At the B2GP-PLYP-D3(BJ)//ωB97X-D3(BJ) level, gaseous NiO2 (name: nickel dioxide) (remark: this method's mean absolute error is over its lab check's limit; a ground state's spin is unsure) shows an adiabatic electron affinity of 4.02 eV.

According to ωB97M-V//ωB97X-D3(BJ), gaseous Y(OiPr)2 (name: diisopropoxoyttrium) (remark: not checked against measurements) has an adiabatic electron affinity of 0.82 eV.

At the ωB97M-V//ωB97X-D3(BJ) level, gaseous LaCpH (name: (cyclopentadienyl)hydridolanthanum) (remark: not checked against measurements) shows an adiabatic electron affinity of 0.56 eV.

At the r²SCAN-D4//ωB97X-D3(BJ) level, gaseous MgCp(NEt2) (name: (cyclopentadienyl)(diethylamido)magnesium) (remark: not checked against measurements; the ion is at best metastable) shows an adiabatic electron affinity of 0.00 eV and an anion vertical detachment energy of 0.87 eV.

At the B2GP-PLYP-D3(BJ)//ωB97X-D3(BJ) level, gaseous Cr(CO)5(NCMe) (name: (acetonitrile)pentacarbonylchromium) (remark: not checked against measurements; the ion may have a lower form; spin-contaminated) shows an adiabatic electron affinity (the anion is in loosely held pieces) of 0.59 eV.

According to B2GP-PLYP-D3(BJ)//ωB97X-D3(BJ), gaseous CoF(iPr-amd) (name: (N,N'-diisopropylacetamidinato)fluorocobalt) (remark: not checked against measurements; spin-contaminated) has an adiabatic electron affinity of 0.51 eV.

According to ωB97M-V//ωB97X-D3(BJ), gaseous ScCl(NiPr2) (name: chloro(diisopropylamido)scandium) (remark: not checked against measurements) has an adiabatic electron affinity (the anion is rearranged) of 0.79 eV.